Computed values

According to r2SCAN ΔSCF on r2SCAN+rVV10 geometries, a surface Ru atom (bonded to 2 H and 9 Ru, and to O of the adsorbate; level with the adsorbate-free surface's top heavy atom; one of 3 alike) beside reacted RuO4 (turned into HO4Ru (with H from the slab, on Ru)) on Ru(0001) slab with H adatoms in threefold fcc sites at full monolayer coverage (surface coverage 0.99 nm⁻²) (remark: its lab check passed, but had no case like this; other products may be lower) has a Ru 3d5/2 core-level binding energy (CLBE, Fermi-level reference, aligned to one measured peak) of 279.92 eV, a Ru 3d5/2 BE shift from the substrate signal of -0.07 eV, a Ru 3d5/2 CLS in the initial-state approximation, relative to the substrate peak of 0.00 eV and a final-state contribution to the Ru 3d5/2 core-level shift relative to the substrate peak of -0.07 eV.